PBEsol run on CoNiGeSi (P21) finished: minimum nearest-neighbour distance = 2.306 Å